First-principles data

Crystal & Symmetry & System & Functional & Remark & Result \\
\hline
PtIr2Fe & - & (100)-cut slab, about 8 Å thick, with Co for the outermost Fe & HSE06 & doubtful & work function 5.20 eV \\
IrPt3Ge4 & Pm & neutral Pt vacancy (site 2 of 3), 32-atom cell, from the pure elements & r²SCAN+SOC & doubtful: it includes the strain energy of another functional's geometry & E_f 1.32 eV \\
L12 TiIr3 & Pm-3m & Fe substituting for Ir, 1 in 24 & PBEsol & - & DOS within ~0.4 eV of E_F 0.755 states/eV per atom; spin polarization near the Fermi level -4.65 %; net spin magnetic moment per cell 1.638 μ_B; maximum spin magnetic moment on a single atom 1.874 μ_B \\
NbScAs & P4/nmm, No. 129 & zirconium replacing scandium (ZrSc), 1 in 8 & r2SCAN & - & unit-cell parameter a 3.853 angstrom; cell length c 7.456 angstrom; ⟨d_NN⟩ (dopant site, 5-fold coordination) 2.818 angstrom; relative change in mean atomic volume -0.085 % \\
InNiSb & F-43m & (110) surface, 6.6 Å film & LDA & - & surface energy 0.99 J m-2 \\
Sn3GeO8 & Pmmm, No. 47 & neutral oxygen vacancy (VO) (site 1 of 4), 24-atom cell, from the pure elements & PBEsol & - & E_f 4.12 eV \\
SnIn3Zn4Ba2 & P-4m2, No. 115 & - & r2SCAN & - & unit-cell parameter a 4.713 angstrom; cell length c 11.48 angstrom \\
K2Sb2SeTe3 & P1, No. 1 & - & DD-r²SCANH & - & calculated largest gap near E_F 1.867 eV; calculated highest occupied to lowest unoccupied eigenvalue gap 1.867 eV \\
In3S4 & P-1, No. 2 & phosphorus replacing sulfur (PS) (5-fold site), 1 in 20 & BEEF-vdW & doubtful: the cells may differ in a second way, such as a distortion that only some of them made, so their differences needn't come from the stated change & DOS within ~0.4 eV of E_F 0.146 states/eV per atom \\
YCu2AlGa & Fmm2 & - & PBEsol & - & calculated band gap 0.00 eV \\
MoTaHf2Si2 & Pmn2_1, No. 31 & - & PBEsol & - & incompressibility 191 GPa \\
Ti2Sr3O6 & I4/mmm, No. 139 & (101) slab, 11.5 Å film & PET-OMat-S (machine-learned potential) & - & surface energy 0.72 J m-2 \\
AlRbO2 & I-42d, No. 122 & - & PBEsol & - & harmonic mean of the directional hole effective masses 1.801 m0; VRH shear modulus G 30.29 GPa; Young's modulus (Voigt–Reuss–Hill average) 79.80 GPa; C11 153.2 GPa; C12 22.76 GPa \\
InTe & R-3m, No. 166 & two-dimensional crystal, 2 layers & optB86b-vdW & - & ionisation energy 5.21 eV \\
Au2MnMg & P4/mmm, No. 123 & (110) slab, 9.1 Å film & r2SCAN & - & DOS within ~0.2 eV of E_F 0.380 states/eV per atom; spin polarization near the Fermi level -11.65 %; maximum spin magnetic moment on a single atom 4.326 μ_B \\
Ta5Rh & Cmmm & neutral Rh-on-Ta antisite (next to 2 Rh and 12 Ta), 36-atom cell & HISS & - & DOS within ~0.4 eV of E_F 0.567 states/eV per atom \\